First-principles data

Within DFT (PBEsol), NaLi₂AlH₆ (P3̄) is found to have a net spin moment of 0.00 μ_B/atom.
OsO2 (C2/m) was studied in DFT (r2SCAN), where its net spin moment equals 0.00 μ_B/atom.
Rb₂TlIn₂ (I4/mmm) was studied in r²SCAN+rVV10, where its net spin moment equals 0.00 μ_B/atom.
Within DFT (r2SCAN), CsCuH₂ (C2/c) is found to have a net spin moment of 0.00 μ_B/atom.